Computed values

| Crystal | System | Functional | Remark | Energy change on moving the solute from a substitutional site in bulk Mo to the segregation site [eV] |
|---|---|---|---|---|
| In at the Σ7 [-111] symmetric tilt boundary with a (321) boundary plane in bcc Mo | substituting on the most open Mo site, one solute atom per 0.93 nm² | r²SCAN | this method missed its lab check | -0.91 |